Simulation summary

Calculations on Ge (Fd-3m) with Ti on 0.781% of the Ge sites (3.4×10²⁰ cm⁻³) (periodic array of neutral dopants, at the undoped r2SCAN lattice, no spin-orbit coupling, conduction band edge taken at L) with HSE06 on r2SCAN geometries (remark: not checked against measurements; other states lie between the host-like edges) yield a calculated doped-supercell band gap (filled to empty bands, sampled k-points) of 0.777 eV.